First-principles data

Pd$_2$ZrMg (P4/mmm, #123)
functional: r2SCAN+D3(BJ)-ATM+SOC
DOS within ~0.4 eV of E$_F$: 0.681 states/eV per atom

B$_6$N$_3$P$_2$As (P3m1, #156), neutral N$_{P}$ (site 2 of 2), supercell of 48 atoms
functional: hybrid DFT (HSE06)
DOS within ~0.4 eV of E$_F$: 0.014 states/eV per atom

Mo$_4$NbTa$_2$Ti (R$\bar{3}$m, #166), neutral V$_{Nb}$, supercell of 32 atoms
functional: DFT (r2SCAN)
DOS within ~0.4 eV of E$_F$: 0.913 states/eV per atom

RhV$_{15}$ (Pm$\bar{3}$m, #221), neutral Rh$_{V}$ (site 2 of 4), supercell of 32 atoms
functional: HSE03
DOS within ~0.4 eV of E$_F$: 1.072 states/eV per atom

Al$_3$Cu$_3$NbTa (P4mm, #99), Li$_{Cu}$ (next to 2 Al, 6 Cu, 2 Nb and 2 Ta), 1/12 substitution
functional: DFT-PBEsol
DOS within ~0.4 eV of E$_F$: 0.566 states/eV per atom

Sc$_3$Te$_2$Se$_2$ (P$\bar{1}$, #2), Y$_{Sc}$ (next to 3 Se and 3 Te), 1/12 substitution
functional: hybrid DFT (HSE06)
DOS within ~0.4 eV of E$_F$: 0.275 states/eV per atom

Hf2Zr5C7 (R-3m)
functional: DFT-PBEsol
DOS within ~0.4 eV of E$_F$: 0.158 states/eV per atom

Mo$_2$HfS$_6$ (P$\bar{3}$1m, #162)
functional: DFT (LDA)
DOS within ~0.4 eV of E$_F$: 0.539 states/eV per atom